{"formula": "reduced-density amorphous InGaZnO4 (ρ = 5.24 g cm⁻³)", "case": "O atom (neighbours Ga at 1.81 Å (which has 4 O), Ga at 1.85 Å (4 O), In at 2.08 Å (5 O)), defect-free quenched configuration #5, spectral broadening 1 eV, measured ZnO peak used as the energy calibration standard", "xc": "r2SCAN with half a core hole", "remark": "such values missed their lab check; a learned potential made the glass", "O K-edge absorption threshold (taken at a cross-section of 0.25 Mb) [eV]": 532.74, "normalized first moment of the O K-edge XAS spectrum over 528–548 eV [eV]": 539.14, "location of the 1st of 3 maxima in the O K-edge absorption cross-section [eV]": 535.0, "E_peak (O K-edge XAS, 2nd of 3 peaks) [eV]": 538.5, "energy of the 3rd of 3 peaks in the O K-edge XAS spectrum [eV]": 543.0}